* tantalum aluminum carbide Ta2AlC (space group No. 194), diffusion of interstitial ruthenium: r2SCAN magnetic moment of Ru (at the transition state) 0.0 μB, relaxation volume (at the transition state) 13.4 Å³, shortest Ru-Al distance (at the transition state) 2.29 Å, shortest Ru-Ta distance (at the transition state) 2.53 Å
* Cu (space group Fm-3m), solute Ru on the (100) surface, unreconstructed, with the step along [011], on the vicinal (9 -1 1) surface with terraces 11.4 Å wide, one Ru per 7.6 Å of step, with Ru in place of a top-layer Cu atom at the step's foot: r2SCAN+rVV10 on rescaled PBEsol geometries (remark: relaxed with another moment than this method's) magnetic moment of Ru 0.9 μB
* titanium aluminum nitride Ti2AlN (space group No. 194), Ru_i defect: r2SCAN magnetic moment of Ru 0.0 μB, relaxation volume 11.7 Å³, shortest Ru-Al distance 2.27 Å, shortest Ru-Ti distance 2.56 Å
* Ir (iridium) (space group No. 225), vacancy-mediated migration of ruthenium, on Ir's site, paired with a vacancy of Ir: RPBE on r2SCAN geometries magnetic moment of Ru (at the transition state) 0.72 μB